Calculated properties

We ran r²SCAN+rVV10 on the reaction RuCp2 → C10H9Ru* + H* (by C-H scission; RuCp2 = bis(cyclopentadienyl)ruthenium) at a full inhibitor layer of pyridine (bound by pyridine → pyridine*; 2.5 per nm²) on clean Ru(0001) surface (surface cell area 1.57 nm²) (remark: the inhibitors move aside, over an unknown barrier) and found that its atoms-in-molecules (AIM) charge of the reacting Ru atom at the transition state is 0.07 e, its atoms-in-molecules (AIM) charge of the reacting C atom at the transition state is -0.29 e and its atoms-in-molecules (AIM) charge of the reacting H atom at the transition state is 0.00 e.